Simulation summary

DFT (r2SCAN) predicts that the (4,4) quadruple Shockley-type stacking fault on (0001) in hexagonal SiC (silicon carbide) (#186) (4H stacking, Zhdanov indices ordered towards the Si-face side) (remark: not checked against measurements) has a planar fault energy of -3.1 mJ/m². PBEsol on r2SCAN geometries gives the (112) antiphase boundary in cubic FeAl (iron monoaluminide) (#221) (displacement vector 1/2[11-1]) (remark: the same calculation in r2SCAN missed its lab check) a planar fault energy of 532 mJ/m². LDA on r2SCAN geometries gives the intrinsic stacking fault on (111) in GaAs (F-43m) (with 2×10²⁰ free electrons per cm³) (remark: not checked against measurements) a planar fault energy of 50.8 mJ/m². PBEsol on r2SCAN geometries gives the growth-type intrinsic stacking fault (I1) on (0001) in hexagonal Ti (titanium) (#194) (ε_∥ = −2% (biaxial, in-plane, tension positive)) (remark: not checked against measurements) a planar fault energy of 178 mJ/m².